DFT results

Mg at the Σ3 (112)[1-10] symmetric tilt grain boundary in fcc Cu, 1.6 solute atoms per nm² by r²SCAN (remark: this method missed its lab check) → impurity segregation energy at its preferred segregation site, relative to its preferred site in bulk copper (negative if bound) -0.33 eV